We ran r2SCAN+rVV10 on the reaction O-H* + acetone → O-(acetone·H)* on SiOCH model surface of methylated a-SiO2 (2.8 Si-CH3/nm², 1.4 OH/nm²) (1.45 nm² cell) (remark: this method missed its lab check on barriers; one patch of a glass that a learned potential made; the slab may have a lower form) and found that its surface reaction barrier starting from the adsorbed state is 1.82 eV and its apparent activation energy relative to the separated reactants is 0.99 eV.

We ran r²SCAN on a Zn atom (bonded to 4 O; 3.73 Å from the defect) at an O vacancy (charge +2; the missing O was bonded to 2 Ga and 3 Zn; nearest metals Zn at 2.1 Å, Ga at 2.2 Å, Zn at 2.4 Å, Zn at 2.4 Å and Ga at 2.8 Å) in low-density amorphous InGaZnO4 (5.53 g/cm³) (remark: not checked against measurements; a learned potential made the glass; includes a lasting rearrangement of the glass; without the cell's charged background, about 0.2 eV higher per unit of positive charge; with the core hole its sign may differ) and found that its initial-state Zn 1s core-level shift (CLS) from the mean Zn binding energy in the defect-free film is -0.21 eV and its defect-induced initial-state shift in the Zn 1s binding energy of the same atom is 0.10 eV.

We ran r2SCAN-D4//ωB97X-D3(BJ) on the gas-phase dissociation GaH3(NCMe) → GaH3 + MeCN (NCMe: acetonitrile) (remark: not checked against measurements) and found that its bond dissociation energy at 0 K is 0.65 eV.

When gaseous GaMe2(SiCl3) is calculated with PBE0-D3(BJ), the Ga-C internuclear separation (center-ligand) is 1.951 Å, the Ga-Si internuclear separation (center-ligand) is 2.420 Å, the IAO net atomic charge on the central gallium atom is 0.69 e and the Bader charge of the central Ga atom is 1.12 e.